First-principles data

Calculations on Ca4HfAs4 (space group P-1, #2) with r²SCAN yield a total magnetic moment per atom of 0.0 μB per atom.
With r²SCAN+rVV10, we obtain for CaB3Te (space group I4/mmm) a total magnetic moment per atom of 0.0 μB per atom.
Calculations on NaNbO3 (space group I41) with r²SCAN yield a total magnetic moment per atom of 0.0 μB per atom.
Calculations on Si2Se3 (space group R-3c) with r²SCAN+rVV10 yield a total magnetic moment per atom of 0.0 μB per atom.
Calculations on AgAu(OH)2 (space group C2, #5) with r²SCAN+rVV10 yield a total magnetic moment per atom of 0.0 μB per atom.
With r²SCAN, we obtain for Ge3WN6 (space group P21/m) a total magnetic moment per atom of 0.0 μB per atom.
With r²SCAN+rVV10, we obtain for Ga3Br5 (space group Cc) a total magnetic moment per atom of 0.0 μB per atom.
With r²SCAN+rVV10, we obtain for Cs10Rb2TiPb5Sn3S4 (space group P2_1/m, #11) a total magnetic moment per atom of 0.0 μB per atom.
With r²SCAN, we obtain for Th2SnO2 (space group I4/mmm, #139) a total magnetic moment per atom of 0.0 μB per atom.
With r²SCAN, we obtain for Os2HfSi (space group Fm-3m, #225) a total magnetic moment per atom of 0.0 μB per atom.
Calculations on LiSr2FeN2 (space group P4_2/mnm, #136) with r²SCAN yield a total magnetic moment per atom of 0.0 μB per atom.
With r²SCAN+U, we obtain for NiFeInO4 (space group P21/m) a total magnetic moment per atom of 0.0 μB per atom. In experiments on NiFeInO4 (spinel, Fd-3m), the saturation moment per atom is 0.357 μB.
With r²SCAN, we obtain for bismuth(III) oxide (space group P4_2, #77) a total magnetic moment per atom of 0.0 μB per atom.
With r²SCAN+rVV10, we obtain for Hf6AlP2 (space group Fddd, #70) a total magnetic moment per atom of 0.0 μB per atom.
Calculations on NiPtS2 (space group P41) with r²SCAN+rVV10 yield a total magnetic moment per atom of 0.0 μB per atom.
With r²SCAN, we obtain for Ba2RuO6 (space group Amm2, #38) (remark: the magnetic order is undecided) a total magnetic moment per atom of 0.2 μB per atom.
Calculations on CrNbSe4 (space group P3m1, #156) with r²SCAN+rVV10 (remark: the magnetic order is undecided) yield a total magnetic moment per atom of 0.0 μB per atom.
With r²SCAN+rVV10, we obtain for Ta(CN2)N (space group Pm, #6) a total magnetic moment per atom of 0.0 μB per atom.
Calculations on Ta3B (space group Pmmm, #47) with r²SCAN yield a total magnetic moment per atom of 0.0 μB per atom.
Calculations on BaCo4RuO7 (space group Cc) with r²SCAN+U (remark: the magnetic order is undecided) yield a total magnetic moment per atom of 0.3 μB per atom.
Calculations on RuTaO5 (space group Cc, #9) with r²SCAN+rVV10 yield a total magnetic moment per atom of 0.0 μB per atom.
With r²SCAN+U, we obtain for Na3Li3Cu5F21 (space group P321, #150) a total magnetic moment per atom of 0.0 μB per atom.
With r²SCAN+rVV10, we obtain for CuSnOF7 (space group P1, #1) a total magnetic moment per atom of 0.0 μB per atom.
With r²SCAN, we obtain for LaFeN2 (space group P3121) a total magnetic moment per atom of 0.0 μB per atom.
Calculations on LiBe4In4Al5Si6N20 (space group Pc, #7) with r²SCAN yield a total magnetic moment per atom of 0.0 μB per atom.
With r²SCAN+rVV10, we obtain for Y2GaP3 (space group I4/mmm, #139) a total magnetic moment per atom of 0.0 μB per atom.
With r²SCAN, we obtain for Co4Ga (space group R-3m, #166) a total magnetic moment per atom of 1.4 μB per atom.
With r²SCAN+U, we obtain for MnCrO3 (space group Cc, #9) (remark: the magnetic order is undecided) a total magnetic moment per atom of 0.2 μB per atom.
With r²SCAN, we obtain for Mn5NiSi6 (space group P3, #143) a total magnetic moment per atom of 0.8 μB per atom.
Calculations on TaAs3 (space group C2/m, #12) with r²SCAN yield a total magnetic moment per atom of 0.0 μB per atom.
Calculations on CuV6O15 (space group Fmm2, #42) with r²SCAN (remark: the magnetic order is undecided) yield a total magnetic moment per atom of 0.0 μB per atom.
With r²SCAN+rVV10, we obtain for Nb2VS4 (space group Pmmn, #59) a total magnetic moment per atom of 0.0 μB per atom.